Computed values

r²SCAN gives NbZnGaAl [I-4m2] an imaginary part of the dielectric constant due to interband transitions at 3 eV of 21 and an imaginary part of the dielectric constant due to interband transitions at 5 eV of 20.

r²SCAN gives SrIn3Sn [Cmcm] an imaginary part of the dielectric constant due to interband transitions at 0.5 eV of 34, an imaginary part of the dielectric constant due to interband transitions at 0.75 eV of 27, an imaginary part of the dielectric constant due to interband transitions at 1 eV of 22, an imaginary part of the dielectric constant due to interband transitions at 1.25 eV of 24, an imaginary part of the dielectric constant due to interband transitions at 1.5 eV of 25 and an imaginary part of the dielectric constant due to interband transitions at 2 eV of 28.